Simulation summary

Ga4Ru3 (001) (C2/m, No. 12), 4.8 Å thin film
functional: DFT (r2SCAN)
remark: doubtful: it includes the strain energy of another functional's geometry
surface energy: 1.49 J/m²

Si2C3 (001) (C2/m, No. 12), 8.4 Å thin film
functional: DFT (PBEsol)
surface energy: 1.22 J/m²

GaRu3 (0001) (P6_3/mmc, No. 194), 8.6 Å thin film
functional: DFT (PBE)
remark: doubtful: it includes the strain energy of another functional's geometry
surface energy: 1.57 J/m²

ScYN2 (110) (P4/mmm, No. 123), 9.4 Å thin film
functional: DFT (PBEsol)
surface energy: 1.04 J/m²

PtTiSiGe (100) (Pmn2_1, No. 31), 7.3 Å thin film
functional: WC
remark: doubtful: it includes the strain energy of another functional's geometry
surface energy: 1.70 J/m²

Pt2GeSi (Pmn21), (100) surface, 5.4 Å film
functional: DFT (PBEsol)
surface energy: 1.53 J/m²

FeB-type ZrSi (001), 5.3 Å thin film
functional: r²SCAN+rVV10
remark: doubtful: it includes the strain energy of another functional's geometry
surface energy: 2.58 J/m²

SnCuAg2 (100) (Pmn2_1, No. 31), 9.2 Å thin film
functional: DFT (PBE)
remark: doubtful: it includes the strain energy of another functional's geometry
surface energy: 0.51 J/m²

Sb4Se3Te3 (010) (C2/m, No. 12), 8.3 Å thin film
functional: DFT (PBEsol)
surface energy: 0.35 J/m²

ferroelectric NbLiO3 (11-20), 5.1 Å thin film
functional: DFT (PBE)
remark: doubtful: it includes the strain energy of another functional's geometry
surface energy: 0.76 J/m²

Ni2CoSi6 (100) (I4/mmm, No. 139), 5.7 Å thin film
functional: DFT (r2SCAN)
remark: doubtful: it includes the strain energy of another functional's geometry
surface energy: 1.74 J/m²

AgAu (11-20) (P-6m2, No. 187), 10.1 Å thin film
functional: DFT (PBEsol)
surface energy: 1.15 J/m²

GaAgAsBr (010) (Cc, No. 9), 12.5 Å thin film
functional: WC
remark: doubtful: it includes the strain energy of another functional's geometry
surface energy: 0.22 J/m²

Mn2SiGe (100) (P2_1, No. 4), 9.2 Å thin film
functional: DFT (LDA)
remark: doubtful: it includes the strain energy of another functional's geometry
surface energy: 2.18 J/m²

costibite (CoSbS), (100) face, 7.2 Å thin film
functional: DFT (PBE)
remark: doubtful: it includes the strain energy of another functional's geometry
surface energy: 1.05 J/m²

Co2CaAs2 (100) (I4/mmm, No. 139), 8.0 Å thin film
functional: DFT (PBE)
surface energy: 1.04 J/m²

Al2O3 (11-20) (R3m, No. 160), 6.1 Å thin film
functional: MACE-MPA-0 (machine-learned potential)
surface energy: 1.03 J/m²
experimental value: Al2O3 (phase not stated): mean surface energy 0.9 J/m²

body-centered cubic Nb (001), 16.5 Å thin film
functional: DFT (PBE)
surface energy: 2.32 J/m²
experimental value: Nb (Im-3m): mean surface energy 2.1 J/m² (high temperature, near melting point)

MoW2Si6 (001) (C222, No. 21), 19.9 Å thin film
functional: DFT (PBEsol)
remark: doubtful: it includes the strain energy of another functional's geometry
surface energy: 2.23 J/m²

TiBrCl (100) (P4/nmm, No. 129), 6.9 Å thin film
functional: DFT (PBE)
surface energy: 0.18 J/m²

PtNi2 (Immm), (001) surface, 11.6 Å film
functional: DFT (r2SCAN)
remark: doubtful: it includes the strain energy of another functional's geometry
surface energy: 2.21 J/m²

ScMgSe2I (100) (I-4m2, No. 119), 4.3 Å thin film
functional: rev-vdW-DF2
remark: doubtful: it includes the strain energy of another functional's geometry
surface energy: 0.25 J/m²

Sn2SSe (11-20) (R-3m, No. 166), 6.2 Å thin film
functional: DFT (PBEsol)
surface energy: 0.55 J/m²

In2Ga2P3Bi (010) (Cm, No. 8), 10.2 Å thin film
functional: DFT (r2SCAN)
remark: doubtful: it includes the strain energy of another functional's geometry
surface energy: 0.47 J/m²